Crystal	Space group	System	Theory	Remark	Surface energy [J/m2]
Zn3Ni4Mn2	C2/m	(110) surface plane, d_slab = 9.9 Å	PET-OMat-S (machine-learned potential)	-	1.83
TiCoAs	Pnma	(010) surface, 5.5 Å film	r²SCAN	-	2.28
Cu2PdPt	Fm-3m	(110) surface plane, d_slab = 10.5 Å	HISS+SOC	doubtful: it includes the strain energy of another functional's geometry	1.56
BiIrSc	F-43m	(110) surface plane, d_slab = 4.5 Å	PET-OMAD-S (machine-learned potential)	-	1.06
AuZr8	I4/mmm	(100) surface plane, d_slab = 14.3 Å	EAM (force field)	-	1.49
In5Ni2Zr	I4/mmm	(100) surface plane, d_slab = 10.8 Å	r²SCAN	-	1.09
AlWV	P3m1	(11-20) surface plane, d_slab = 8.7 Å	vdW-DF-C09	doubtful: it includes the strain energy of another functional's geometry	2.97
NiCo2TiSi2	Pmn2_1	(100) surface plane, d_slab = 7.2 Å	LDA	doubtful: it includes the strain energy of another functional's geometry	2.63
Ti5Pd3	P4/mmm	(110) surface, 8.2 Å film	N12	doubtful: it includes the strain energy of another functional's geometry	2.05
In3Ag8	C2/m	(110) surface plane, d_slab = 7.4 Å	BEEF-vdW	doubtful: it includes the strain energy of another functional's geometry	0.66
Pt2RhRu3	P3m1	(11-20) surface plane, d_slab = 4.1 Å	GGA-PBEsol	-	3.01
LaBaSi2	Cmcm	(100) surface plane, d_slab = 11.4 Å	r²SCAN	-	0.97